Calculated properties

[MACE-MPA-0 (machine-learned potential)] TaMo3Ge4Si4 in No. 107: formation energy = -0.30 eV per atom
[MACE-MPA-0 (machine-learned potential)] MgZn2O3 in No. 156: formation energy = -1.96 eV per atom
[DFT (PBE)] SiGe in Iba2: formation energy = 0.17 eV per atom
[DFT (PBEsol)] LaAuO2 in No. 166 (remark: doubtful: it includes the strain energy of another functional's geometry): formation energy = -2.15 eV per atom
[WC] Cu2MnSn in Cmcm (remark: doubtful: it includes the strain energy of another functional's geometry): formation energy = 0.08 eV per atom
[WC] Y3TaO7 in Cmcm (remark: doubtful: it includes the strain energy of another functional's geometry): formation energy = -3.48 eV per atom
[SevenNet-0 (machine-learned potential)] MgLu2Ga in No. 225: formation energy = -0.31 eV per atom
[DFT (PBE)] NiAs-type SnCu in No. 194: formation energy = -0.03 eV per atom
[DFT (PBE)] TaNbP2 in Pc (remark: doubtful: it includes the strain energy of another functional's geometry): formation energy = -1.00 eV per atom
[DFT (PBE)] K4BiSbO5 in Amm2: formation energy = -1.35 eV per atom
[DFT (PBEsol)] Nb6CN2 in P312: formation energy = -0.95 eV per atom
[WC] Sr2CaPbO in P4/mmm: formation energy = -1.67 eV per atom
[DFT (PBE)] AlB4N5 in No. 160: formation energy = -1.00 eV per atom
[DFT (PBEsol)] CdZn5S3Se3 in No. 156: formation energy = -0.69 eV per atom
[DFT (PBE)] alpha-lithium aluminium oxide in No. 166: formation energy = -2.74 eV per atom; vs lab value: LiAlO2 (γ, P41212): formation enthalpy = -1188.7 kJ/mol (298.15 K, solution calorimetry)
[revPBE] YNiAl in P-62m (remark: doubtful: it includes the strain energy of another functional's geometry): formation energy = -0.59 eV per atom
[PET-MAD-S 1.6 (machine-learned potential)] Ga2Al2Sb3As in No. 42: formation energy = -0.30 eV per atom
[DFT (PBE)] ordered Ga1.5Al0.5O3 in No. 8: formation energy = -2.13 eV per atom
[MACE-MPA-0+D3(BJ) (machine-learned potential)] InGaO3 II: formation energy = -1.96 eV per atom
[LAK] ordered AlAs0.5Sb0.5 in No. 160 (remark: doubtful: it includes the strain energy of another functional's geometry): formation energy = -0.36 eV per atom
[PET-MAD-S 1.6 (machine-learned potential)] Y2TiAlN4 in No. 111: formation energy = -1.56 eV per atom
[DFT (PBE)] HfTiNbVO8 in Cm: formation energy = -2.89 eV per atom
[PET-OMat-S (machine-learned potential)] Ga3As2Sb in No. 44: formation energy = -0.25 eV per atom
[DFT (PBEsol)] Zr2CAl MAX phase in No. 194: formation energy = -0.72 eV per atom